First-principles data

Within r2SCAN ΔSCF on r2SCAN+rVV10 geometries, a C atom (in C3H8ClOSi; bonded to 2 H and 2 C) of the adsorbed product of the step O-Si(nPr)Cl2* + H2O → O-Si(nPr)Cl(OH)* + HCl (earlier: Si(nPr)Cl3 binds at O-H and loses Cl as HCl) on α-cristobalite SiO2(101) with 4.9 single silanols per nm² (coverage 0.61 per nm²) (remark: its lab check passed, but had no case like this; the product may have lower forms) is found to have an EB(C 1s) (adsorbate-free surface E_vac = 0, calibrated to one experimental line) of 290.29 eV.